Within r2SCAN, Al3Sn2F17 (space group P-1) (remark: the crystal is unstable) is found to have an energy to give off F2 of 4.41 eV per molecule.
tetragonal SnF4 (space group I4/mmm, No. 139) was studied in r2SCAN, where its energy to give off F2 equals 5.39 eV per molecule and its mass that the first step gives off as F2 equals 9.8 %.
monoclinic PbYF7 (space group P21, No. 4) was studied in r2SCAN (remark: the crystal is unstable), where its energy to give off F2 equals 2.22 eV per molecule.
Within r2SCAN, orthorhombic PbAlF7 (space group Imma, No. 74) (remark: the crystal is unstable) is found to have an energy to give off F2 of 1.34 eV per molecule.
monoclinic MnZrF8 (space group C2, No. 5) was studied in r2SCAN+U (remark: the crystal is unstable), where its energy to give off F2 equals 0.80 eV per molecule.
Within r2SCAN, orthorhombic AlSnF7 (space group Cmcm, No. 63) (remark: the crystal is unstable) is found to have an energy to give off F2 of 4.24 eV per molecule.
Within r2SCAN, ScSnF7 (space group Imma) (remark: the crystal is unstable) is found to have an energy to give off F2 of 5.34 eV per molecule.